We ran r2SCAN on CrRh2Se4 (C2/m) and found that its per-atom electron population of the occupied Cr(3d) states is 4.8, its mean energy of the filled chromium 3d states measured from the Fermi level is -2.55 eV, its per-atom electron population of the occupied Rh(4d) states is 8.0, its mean energy of the filled rhodium 4d states measured from the Fermi level is -3.06 eV, its per-atom electron population of the occupied Se(4p) states is 4.4 and its mean energy of the filled selenium 4p states measured from the Fermi level is -4.24 eV.